{"formula": "LuWO4", "sg": "P2/c", "xc": "r2SCAN+U", "root-mean-square displacement of Lu along one axis at 0 K [Å]": 0.029, "root-mean-square displacement of W along one axis at 0 K [Å]": 0.026, "root-mean-square displacement of O along one axis at 0 K [Å]": 0.054}
{"formula": "Ba₃CuO₆Pt", "sg": "C2/c", "xc": "DFT (r2SCAN)", "root-mean-square displacement of Ba along one axis at 0 K [Å]": 0.036, "root-mean-square displacement of Cu along one axis at 0 K [Å]": 0.041, "root-mean-square displacement of Pt along one axis at 0 K [Å]": 0.026, "root-mean-square displacement of O along one axis at 0 K [Å]": 0.058}
{"formula": "CF₂ScY", "sg": "P3m1", "xc": "DFT (r2SCAN)", "root-mean-square displacement of Y along one axis at 0 K [Å]": 0.035, "root-mean-square displacement of Sc along one axis at 0 K [Å]": 0.044, "root-mean-square displacement of C along one axis at 0 K [Å]": 0.057, "root-mean-square displacement of F along one axis at 0 K [Å]": 0.060}
{"formula": "orthorhombic AgCl₂Cs", "xc": "r2SCAN+rVV10", "root-mean-square displacement of Cs along one axis at 0 K [Å]": 0.051, "root-mean-square displacement of Ag along one axis at 0 K [Å]": 0.056, "root-mean-square displacement of Cl along one axis at 0 K [Å]": 0.065}
{"formula": "BaCeN₂", "sg": "P6₃/mmc", "xc": "DFT (r2SCAN)", "root-mean-square displacement of Ba along one axis at 0 K [Å]": 0.037, "root-mean-square displacement of Ce along one axis at 0 K [Å]": 0.032, "root-mean-square displacement of N along one axis at 0 K [Å]": 0.069}
{"formula": "BaCuScSeTe₂", "sg": "Cmcm", "xc": "r2SCAN+rVV10", "root-mean-square displacement of Ba along one axis at 0 K [Å]": 0.041, "root-mean-square displacement of Cu along one axis at 0 K [Å]": 0.054, "root-mean-square displacement of Sc along one axis at 0 K [Å]": 0.051, "root-mean-square displacement of Te along one axis at 0 K [Å]": 0.038, "root-mean-square displacement of Se along one axis at 0 K [Å]": 0.042}
{"formula": "A15 SiV₃", "sg": "Pm-3n", "xc": "DFT (r2SCAN)", "root-mean-square displacement of V along one axis at 0 K [Å]": 0.042, "root-mean-square displacement of Si along one axis at 0 K [Å]": 0.046}
{"formula": "Sc₂Te₄V", "sg": "Cm", "xc": "r2SCAN+rVV10", "root-mean-square displacement of Sc along one axis at 0 K [Å]": 0.048, "root-mean-square displacement of V along one axis at 0 K [Å]": 0.048, "root-mean-square displacement of Te along one axis at 0 K [Å]": 0.038}
{"formula": "CrLiO₈W₂", "sg": "C2/c", "xc": "r2SCAN+U", "root-mean-square displacement of Li along one axis at 0 K [Å]": 0.095, "root-mean-square displacement of Cr along one axis at 0 K [Å]": 0.036, "root-mean-square displacement of W along one axis at 0 K [Å]": 0.027, "root-mean-square displacement of O along one axis at 0 K [Å]": 0.053}
{"formula": "Ba₄Se₃Te", "sg": "Pmmm", "xc": "r2SCAN+rVV10", "root-mean-square displacement of Ba along one axis at 0 K [Å]": 0.041, "root-mean-square displacement of Te along one axis at 0 K [Å]": 0.041, "root-mean-square displacement of Se along one axis at 0 K [Å]": 0.048}
{"formula": "YZnPO", "sg": "R-3m", "xc": "DFT (r2SCAN)", "root-mean-square displacement of Y along one axis at 0 K [Å]": 0.036, "root-mean-square displacement of Zn along one axis at 0 K [Å]": 0.046, "root-mean-square displacement of P along one axis at 0 K [Å]": 0.047, "root-mean-square displacement of O along one axis at 0 K [Å]": 0.056}
{"formula": "BaCaF₇Fe", "sg": "P2/c", "xc": "r2SCAN+U", "root-mean-square displacement of Ba along one axis at 0 K [Å]": 0.040, "root-mean-square displacement of Ca along one axis at 0 K [Å]": 0.048, "root-mean-square displacement of Fe along one axis at 0 K [Å]": 0.041, "root-mean-square displacement of F along one axis at 0 K [Å]": 0.067}
{"formula": "SmScSi", "sg": "I4/mmm", "xc": "DFT (r2SCAN)", "root-mean-square displacement of Sm along one axis at 0 K [Å]": 0.035, "root-mean-square displacement of Sc along one axis at 0 K [Å]": 0.049, "root-mean-square displacement of Si along one axis at 0 K [Å]": 0.052}
{"formula": "Se₄V₅", "sg": "C2/m", "xc": "DFT (r2SCAN)", "root-mean-square displacement of V along one axis at 0 K [Å]": 0.043, "root-mean-square displacement of Se along one axis at 0 K [Å]": 0.039}
{"formula": "Ba₂CuH₆O₆", "sg": "P2₁/c", "xc": "DFT (r2SCAN)", "root-mean-square displacement of Ba along one axis at 0 K [Å]": 0.039, "root-mean-square displacement of Cu along one axis at 0 K [Å]": 0.045, "root-mean-square displacement of O along one axis at 0 K [Å]": 0.068, "root-mean-square displacement of H along one axis at 0 K [Å]": 0.135}
{"formula": "As₂CuMgO₇", "sg": "P2₁/c", "xc": "DFT (r2SCAN)", "root-mean-square displacement of Cu along one axis at 0 K [Å]": 0.043, "root-mean-square displacement of Mg along one axis at 0 K [Å]": 0.052, "root-mean-square displacement of As along one axis at 0 K [Å]": 0.035, "root-mean-square displacement of O along one axis at 0 K [Å]": 0.061}
{"formula": "LiInMo3O8", "sg": "P3m1", "xc": "r2SCAN+U", "root-mean-square displacement of Li along one axis at 0 K [Å]": 0.077, "root-mean-square displacement of In along one axis at 0 K [Å]": 0.031, "root-mean-square displacement of Mo along one axis at 0 K [Å]": 0.029, "root-mean-square displacement of O along one axis at 0 K [Å]": 0.051}
{"formula": "LaRh₂Si₂", "sg": "I4/mmm", "xc": "DFT (r2SCAN)", "root-mean-square displacement of La along one axis at 0 K [Å]": 0.034, "root-mean-square displacement of Rh along one axis at 0 K [Å]": 0.033, "root-mean-square displacement of Si along one axis at 0 K [Å]": 0.048}
{"formula": "monoclinic Cu₆Sn₅", "xc": "DFT (r2SCAN)", "root-mean-square displacement of Cu along one axis at 0 K [Å]": 0.047, "root-mean-square displacement of Sn along one axis at 0 K [Å]": 0.039}
{"formula": "CoH₂Na₂O₆P₂", "sg": "P2₁2₁2₁", "xc": "r2SCAN+U", "root-mean-square displacement of Na along one axis at 0 K [Å]": 0.071, "root-mean-square displacement of Co along one axis at 0 K [Å]": 0.043, "root-mean-square displacement of H along one axis at 0 K [Å]": 0.129, "root-mean-square displacement of P along one axis at 0 K [Å]": 0.045, "root-mean-square displacement of O along one axis at 0 K [Å]": 0.065}
{"formula": "antiperovskite CMgNi₃", "xc": "DFT (r2SCAN)", "root-mean-square displacement of Mg along one axis at 0 K [Å]": 0.056, "root-mean-square displacement of Ni along one axis at 0 K [Å]": 0.049, "root-mean-square displacement of C along one axis at 0 K [Å]": 0.053}
{"formula": "Mn₂O₆SbV", "sg": "P2₁/c", "xc": "r2SCAN+U", "root-mean-square displacement of Mn along one axis at 0 K [Å]": 0.045, "root-mean-square displacement of V along one axis at 0 K [Å]": 0.037, "root-mean-square displacement of Sb along one axis at 0 K [Å]": 0.028, "root-mean-square displacement of O along one axis at 0 K [Å]": 0.056}
{"formula": "BiGeO₆Sb", "sg": "P-31c", "xc": "DFT (r2SCAN)", "root-mean-square displacement of Bi along one axis at 0 K [Å]": 0.032, "root-mean-square displacement of Ge along one axis at 0 K [Å]": 0.034, "root-mean-square displacement of Sb along one axis at 0 K [Å]": 0.029, "root-mean-square displacement of O along one axis at 0 K [Å]": 0.054}
{"formula": "CaO₆TeZn₂", "sg": "R3", "xc": "DFT (r2SCAN)", "root-mean-square displacement of Ca along one axis at 0 K [Å]": 0.046, "root-mean-square displacement of Zn along one axis at 0 K [Å]": 0.046, "root-mean-square displacement of Te along one axis at 0 K [Å]": 0.029, "root-mean-square displacement of O along one axis at 0 K [Å]": 0.058}
{"formula": "alpha-CrPO4-type Co₂FeO₁₂P₃Sr", "xc": "r2SCAN+U", "root-mean-square displacement of Sr along one axis at 0 K [Å]": 0.043, "root-mean-square displacement of Co along one axis at 0 K [Å]": 0.041, "root-mean-square displacement of Fe along one axis at 0 K [Å]": 0.039, "root-mean-square displacement of P along one axis at 0 K [Å]": 0.039, "root-mean-square displacement of O along one axis at 0 K [Å]": 0.056}
{"formula": "Al₄Co₃Fe", "sg": "P4/mmm", "xc": "DFT (r2SCAN)", "root-mean-square displacement of Fe along one axis at 0 K [Å]": 0.040, "root-mean-square displacement of Co along one axis at 0 K [Å]": 0.037, "root-mean-square displacement of Al along one axis at 0 K [Å]": 0.046}
{"formula": "Cr₂S₄V", "sg": "C2/m", "xc": "DFT (r2SCAN)", "root-mean-square displacement of Cr along one axis at 0 K [Å]": 0.042, "root-mean-square displacement of V along one axis at 0 K [Å]": 0.043, "root-mean-square displacement of S along one axis at 0 K [Å]": 0.047}
{"formula": "AuPt₂S₄", "sg": "P2/m", "xc": "DFT (r2SCAN)", "root-mean-square displacement of Pt along one axis at 0 K [Å]": 0.028, "root-mean-square displacement of Au along one axis at 0 K [Å]": 0.043, "root-mean-square displacement of S along one axis at 0 K [Å]": 0.045}
{"formula": "pentahydrite (MgSO₄·5H₂O)", "xc": "r2SCAN+rVV10", "root-mean-square displacement of Mg along one axis at 0 K [Å]": 0.056, "root-mean-square displacement of H along one axis at 0 K [Å]": 0.145, "root-mean-square displacement of S along one axis at 0 K [Å]": 0.045, "root-mean-square displacement of O along one axis at 0 K [Å]": 0.071}
{"formula": "As₂BaFe₂", "sg": "I4/mmm", "xc": "DFT (r2SCAN)", "root-mean-square displacement of Ba along one axis at 0 K [Å]": 0.041, "root-mean-square displacement of Fe along one axis at 0 K [Å]": 0.045, "root-mean-square displacement of As along one axis at 0 K [Å]": 0.042}
{"formula": "Os₄Zr₁₁", "sg": "Fm-3m", "xc": "DFT (r2SCAN)", "root-mean-square displacement of Zr along one axis at 0 K [Å]": 0.039, "root-mean-square displacement of Os along one axis at 0 K [Å]": 0.031}
{"formula": "AlO₅ScSr₂", "sg": "Cmc2₁", "xc": "DFT (r2SCAN)", "root-mean-square displacement of Sr along one axis at 0 K [Å]": 0.039, "root-mean-square displacement of Sc along one axis at 0 K [Å]": 0.041, "root-mean-square displacement of Al along one axis at 0 K [Å]": 0.044, "root-mean-square displacement of O along one axis at 0 K [Å]": 0.056}